1. vacuum-separated ZrO₂ (110) slab containing 8 cation planes and constructed from the non-centrosymmetric orthorhombic structure (space group Pca2_1), polar c axis, 3 O adsorbed as peroxide per 37 Å² cell on each surface: LDA on r2SCAN+rVV10 geometries (remark: not checked against measurements) surface energy γ (mean of both faces, relative to the crystal and free O2 at 0 K) 1.7 J m⁻², excess energy over the bulk monoclinic (P21/c) polymorph and free O₂ molecules at 0 K 537.4 meV per cation, energy of the uncleaved crystal above the bulk monoclinic phase (space group P21/c) 40.1 meV per cation, energy of the peroxide-bearing film minus that of the bare film and the O₂ consumed, per added O -0.006 eV, magnitude of the vacuum-level step across the film 0.00 eV
2. freestanding (101)-oriented tetragonal Hf₀.₅Zr₀.₅O₂ (P42/nmc) thin film with a thickness of 8 cation layers, indexed on a 3.6 × 3.6 × 5.2 Å cell, Hf and Zr in alternate planes, in-plane lattice relaxed, with areas as cut, bare: PBEsol on r2SCAN+rVV10 geometries (remark: not checked against measurements) surface energy γ (mean of both faces) 1.1 J m⁻², relative energy with the bulk monoclinic (P21/c) phase set to zero 299.7 meV per cation, energy of the uncleaved crystal above the bulk monoclinic phase (space group P21/c) 106.6 meV per cation, magnitude of the vacuum-level step across the film 0.23 eV
3. a free-standing (011) film of 8 cation layers cut from polar orthorhombic (Pca21) HfO2, polar axis c, with 3 H2O taken up on each face and 1 × (H⁺ taken off on the positive face and H⁺ added on the negative face) per 37 Å² cell: LDA on r2SCAN+rVV10 geometries (remark: not checked against measurements) surface energy γ (mean of both faces, relative to the crystal and free H2O at 0 K) -0.5 J m⁻², excess energy over the bulk monoclinic (P21/c) polymorph and free H₂O molecules at 0 K -99.7 meV per cation, energy of the uncleaved crystal above the bulk monoclinic phase (space group P21/c) 48.6 meV per cation